Calculated properties

According to r²SCAN, Mg$_{2}$Cu$_{2}$HfSiO$_{8}$ (space group #12) has an E$_{f}$ of -2.39 eV atom⁻¹.

According to r²SCAN+rVV10, Mg$_{3}$Y$_{2}$CuAu (space group #38) has an E$_{f}$ of -0.34 eV atom⁻¹.

At the PET-OMAD-S+D3(BJ) (machine-learned potential) level, Al$_{3}$In$_{2}$GaSe$_{6}$ (space group #8) shows an E$_{f}$ of -0.54 eV atom⁻¹.

According to r²SCAN, Ba$_{2}$SrFeO$_{6}$ (space group #87) (remark: doubtful) has an E$_{f}$ of -2.31 eV atom⁻¹.

At the BEEF-vdW level, CaTiS$_{3}$ (space group #140) (remark: doubtful: it includes the strain energy of another functional's geometry) shows an E$_{f}$ of -1.57 eV atom⁻¹.

At the PET-MAD-S 1.6 (machine-learned potential) level, Cs$_{4}$Li$_{4}$Se$_{3}$S (space group #8) shows an E$_{f}$ of -1.22 eV atom⁻¹.

At the r²SCAN level, Cu$_{7}$Ag (space group #187) shows an E$_{f}$ of 0.07 eV atom⁻¹.

According to r²SCAN+rVV10, Zr$_{2}$Au$_{2}$In (space group #136) has an E$_{f}$ of -0.62 eV atom⁻¹.